First-principles data

At the r2SCAN+rVV10 level, spinel CdLu2Se4 shows a V/N of 27.2 Å³/atom. According to r2SCAN meta-GGA, Zr3O5Cl2 (C2/m) has a V/N of 15.0 Å³/atom. At the r2SCAN meta-GGA level, Rh4Hf3Te4 (rhodium hafnium telluride) (No. 215) shows a magnetization M of 0.00 Bohr magnetons per atom. According to r2SCAN+D4, Al2Ge2Te5 (No. 164) has a magnetization M of 0.00 Bohr magnetons per atom.